First-principles data

Formula; Space group; System; Theory; Result
orthorhombic MgTe3Zn2; Cmc2_1; temperature: 300; DFT (r2SCAN); "LTC in the direction of easiest heat flow at 300 K from the phonon Boltzmann equation at the r2SCAN level 13.82 W/(m·K); isotopically pure average lattice thermal conductivity at 300 K (r2SCAN, BTE) 12.66 W/(m·K); four-phonon scattering fraction for heat-carrying modes at 300 K from the Boltzmann transport equation with r2SCAN 21.0 %; phonon mean free path at 50% cumulative lattice thermal conductivity at 300 K (BTE, r2SCAN) 434.8 nm; lattice thermal conductivity κ_a at 300 K from r2SCAN BTE calculations 10.94 W/(m·K); κ_L along b at 300 K (r2SCAN, phonon BTE) 12.15 W/(m·K)"
Cu2SiTe3; Cc; -; r²SCAN+rVV10; LTC in the direction of easiest heat flow at 300 K from the phonon Boltzmann equation at the r2SCAN level 7.26 W/(m·K)
FeNbSb half-Heusler; -; -; DFT (r2SCAN); LTC in the direction of easiest heat flow at 300 K from the phonon Boltzmann equation at the r2SCAN level 30.50 W/(m·K)
Cu2BeSiS4; I-42m; -; DFT (r2SCAN); LTC in the direction of easiest heat flow at 300 K from the phonon Boltzmann equation at the r2SCAN level 10.42 W/(m·K)